the gas-phase dissociation AlI2⁻ → AlI + I⁻ by ωB97M-V//ωB97X-D3(BJ) (remark: not checked against measurements) => dissociation energy (T = 0 K) 1.28 eV
gas-phase dissociative ionization e⁻ + MoOCl(OEt) → MoCl(OEt)⁺ + O + 2 e⁻ by CCSD(T)//ωB97X-D3(BJ) (remark: not checked against measurements; some of this molecule's thresholds have a large triples correction) => thermodynamic energy threshold E_thr at 0 K 14.10 eV
SiF₄ adsorbed on C49 TiSi₂(021) with Si termination (a < c < b setting) by rev-vdW-DF2 => ΔZPVE on adsorption 0.02 eV, Bader net charge Q_ads -0.06 e, work function shift on adsorption at 1 adsorbate per 1.36 nm² 0.03 eV, highest harmonic vibrational frequency of the adsorbate 978 cm⁻¹
bare Cu(111) versus methylated amorphous SiO2 (a model of SiOCH), with 2.8 Si-CH3 and 1.4 OH per nm², initial uptake of tricarbonyl(2,3-dimethylbutadiene)ruthenium after the inhibitor butanethiol (100 Pa; a layer with a one-molecule gap in each cell wherever it stays), precursor at 10 Pa by transition-state theory on r²SCAN+rVV10 (no better than guessing on published processes) (remark: this method missed its lab check on sticking probabilities; first steps on ideal surfaces, not a film's selectivity; one patch of a glass that a learned potential made; the limits are for a further step that takes 1 s or no time; the slab may have a lower form; this approach missed its lab check on selectivity; uptake on Cu(111) is rough; uptake on SiOCH may be too low) => lower bound on the orders of magnitude by which uptake is faster on Cu(111) than on SiOCH at 250 °C -17.3, upper end of the range of log10(rate on Cu(111) / rate on SiOCH) for uptake at 250 °C -14.3
atomic O adsorbed on β-Si3N4(0001) with 6.0 NH2 and 6.0 NH per nm², coverage 0.67 per nm² by r²SCAN+rVV10 (remark: at best metastable, as a reacted form is lower in r2SCAN+rVV10) => slab deformation energy 0.51 eV, ΔE_int of the deformed adsorbate and slab -2.86 eV, nonlocal dispersion contribution to the adsorption energy -0.09 eV, ΔZPVE upon adsorption 0.08 eV, highest harmonic wavenumber of the adsorbate 1006 cm⁻¹
regular As-As bond with added 2 H near the interface of Al2O3 on As-terminated In0.5Ga0.5As(001), 1.2 Å into the In0.5Ga0.5As from interface 1, the upper As-terminated (001) face of In0.5Ga0.5As against Al2O3 by HISS (remark: one site in one model; a metastable level in HSE06; the same calculation in HSE06 missed its lab check) => thermodynamic charge transition level ε(+1/0) referenced to the In₀.₅Ga₀.₅As valence band maximum 0.14 eV
the gas-phase dissociation CrOF3 → CrOF2 + F by B2GP-PLYP-D3(BJ)//ωB97X-D3(BJ) (remark: not checked against measurements; spin-contaminated) => ΔE_diss(0 K) 2.92 eV
SiO2 on Si0.75Ge0.25(110) strained to Si, model's 32 Si atoms bonded to three Si and one Ge in the Si0.75Ge0.25 in a stack by PBEsol on HSE06 geometries (remark: atoms' shifts narrowly missed their lab check; one small model of the interface; the frozen core made Si's shifts 12% too large in test molecules) => mean initial-state ΔBE(Si 2p) relative to the Si₀.₇₅Ge₀.₂₅ interior average -0.01 eV, initial-state Si 2p XPS shift (minimum, referenced to the average peak position inside the Si₀.₇₅Ge₀.₂₅) -0.35 eV, maximum initial-state chemical shift of the Si 2p binding energy from its average inside the Si₀.₇₅Ge₀.₂₅ 0.10 eV
aqueous Si(OH)₃-OSi(OH)₃ + HF reaction (Si–O cleavage, SiO₂ cluster model), 3 further explicit waters, etchant at 1 mol/L, associative path by ωB97M-V/C-PCM//B3LYP-D4 (remark: this method missed its lab check; the change with temperature is unreliable) => log10(k_Eyring/s⁻¹) per bond at 80 °C with 1 mol/L etchant 1.8
RuAl (Pm3̄m, no. 221), slip on (110) with slip vector [001], under 2% tensile biaxial strain in the plane by RPBE on r²SCAN geometries (remark: not checked against measurements) => unstable SFE with out-of-plane relaxation only 1094 mJ/m²
InGaZnO₄ in a low-density amorphous state at 5.24 g/cm³, O atom (bonded to 2 Ga and 1 Zn; 3.86 Å from the defect) at an O vacancy holding two H (charge +2; as one H on metal and a hydroxyl; the missing O was bonded to 2 In and 2 Zn; nearest metals Zn at 1.9 Å, Zn at 2.0 Å, In at 2.3 Å, In at 2.7 Å and Ga at 3.5 Å) by HSE06 on r²SCAN geometries (remark: such values missed their lab check; a learned potential made the glass) => nuclear quadrupole coupling constant C_Q of ¹⁷O 5.88 MHz
precursor complex in the gas-phase ligand metathesis of MoCl₄ with SiH₂I₂ giving MoCl₃I and SiH₂ClI, triplet by PW6B95-D3(BJ)//ωB97X-D3(BJ) (remark: not checked against measurements) => 298 K enthalpy referenced to the isolated reactants -23.5 kJ mol⁻¹
polar orthorhombic (Pca21) Hf0.5Zr0.5O2 with Y on 6.25% of the cation sites and compensating vacancies on 1.56% of the O sites, (001) film at -2% biaxial strain, one quasi-random Hf15Zr15Y2O63 cell, single domain, axis 1 the long one and 3 along the polarization as counted from fluorite by DFT-LDA (remark: not checked against measurements) => piezoelectric modulus d33,f of a laterally clamped film along the surface normal -2.56 pm/V
monoclinic HfO2 (P21/c), Si on Hf's site next to interstitial N, charge 0, spin 1/2, about C1 symmetry, nucleus: N with 1 O at 1.33 Å, 1 Si at 1.87 Å and 2 Hf at 2.32 to 2.77 Å, part of the defect and with the most spin by HSE (remark: this charge is never the stable one) => principal component of A(¹⁴N) with the smallest absolute value -8.03 MHz, principal component of A(¹⁴N) with the second-largest magnitude -10.2 MHz, ¹⁴N hyperfine A-tensor eigenvalue with the largest absolute value 104 MHz, core-polarization correction to the ¹⁴N Fermi-contact hyperfine coupling -37.5 MHz
decomposition of adsorbed Co(CH₃)Cl to adsorbed CoCl and adsorbed CH₃ on the Co(0001) surface by RPBE//rev-vdW-DF2 => forward activation barrier from the adsorbed reactant 0.53 eV
dissociation step *Mo(CO)₆ → *Mo(CO)₅ + *CO on H/Mo(110) with 4.6 H atoms per nm² already on the surface, 1.75 nm² cell by harmonic transition-state theory on RPBE//rev-vdW-DF2 (remark: may be too fast, as any rise to the separated fragments isn't counted) => log10 of the forward rate coefficient in s⁻¹ at 200 °C 12.6, log10 of the forward rate coefficient in s⁻¹ at 300 °C 12.6, log10 of the forward rate coefficient in s⁻¹ at 400 °C 12.6, log10(reaction probability per collision from the gas) at 300 °C, site blocking by the layer ignored 0.0
individual Ir atom on a free-standing graphene membrane with one C vacancy, its 3 undercoordinated neighbours replaced by N by rev-vdW-DF2 on r²SCAN+rVV10 geometries (remark: the same calculation in r2SCAN+rVV10 missed its lab check) => adsorption energy at the most stable site, relative to the isolated atom (positive = bound) 4.32 eV, transition-state energy relative to the isolated atom, for passage through the sheet -2.32 eV, energy at the most stable site relative to an adatom on the pristine sheet -2.82 eV, transition-state energy of through-layer migration, adatom on the pristine layer as reference -0.81 eV
a (001) superlattice of rutile TiO2 and HfO2, 2 and 2 cation planes in turn, stress-free, space group P-421m, the ideal rutile cell's axes a ≤ b by DFT-LDA (remark: the same calculation in PBEsol on the r2SCAN+rVV10 structure missed its lab check; functionals give different space groups) => optical relative permittivity parallel to a 5.93, high-frequency dielectric constant along b 5.93, ε_∞ (E ∥ c) 6.64
Ge (Fd3̄m, no. 227), B_Ge at a Lomer edge dislocation, Burgers vector 1/2⟨110⟩, line along ⟨110⟩, glide plane (001), core structure: 5/7 ring, one defect per 16.1 Å of line by HSE06 on r²SCAN geometries (remark: the same calculation in r2SCAN missed its lab check in Si; an electronic state is unsure; the crystal between the cell's cores is strongly sheared) => E_b to the dislocation (E_b > 0 attractive), E_F − E_VBM = 0.05 eV 0.76 eV, E_b to the dislocation (E_b > 0 attractive), E_F − E_VBM = 0.14 eV 0.76 eV
[VF₂(OH)(H₂O)₃]+ in water, octahedral, doublet by B3LYP-D4/C-PCM with no outer waters => largest harmonic wavenumber 3817 cm⁻¹
Na₃Hg₂ (P4₂/mnm, no. 136), r2SCAN structure by PBEsol + Boltzmann transport with a constant mean free path (remark: not checked against measurements) => orbital magnetoresistance with the field perpendicular to the current (three-axis average, field × mean free path = 100 T nm) 5.9 %, orbital magnetoresistance with the field perpendicular to the current (three-axis average, field × mean free path = 1000 T nm) 98 %, longitudinal Lorentz-force magnetoresistance Δρ/ρ_0 (three-axis mean, B × mean free path = 100 T nm) 3.4 %, longitudinal Lorentz-force magnetoresistance Δρ/ρ_0 (three-axis mean, B × mean free path = 1000 T nm) 36 %
elementary step *OH → *H + *O on Cu(111) by rev-vdW-DF2 => transition-state O–H bond length for the bond being broken 1.52 angstrom, ν_imag of the transition state (magnitude, slab frozen) 991 cm⁻¹, q_ads(TS), net Bader charge -0.86 e, zero-point vibrational energy correction to the forward reaction barrier -0.19 eV
gas-phase dissociative electron attachment e⁻ + Re(O)Me → ReMe + O⁻ by PBE0-D3(BJ)//ωB97X-D3(BJ) (remark: not checked against measurements; includes a large, rough spin-orbit shift) => thermodynamic energy threshold E_thr at 0 K 5.05 eV
4H polytype of SiC (P6₃mc) with nitrogen substituted for 6.25% of its carbon atoms (3.0×10²¹ dopants per cm³), periodic array of neutral dopants, site beside 4 Si (quasi-cubic), at the undoped r2SCAN lattice, site symmetry 3m, no spin-orbit coupling by TASK on r²SCAN geometries (remark: not checked against measurements; another form is close in energy, and other methods may prefer it) => number of free electrons per dopant atom 1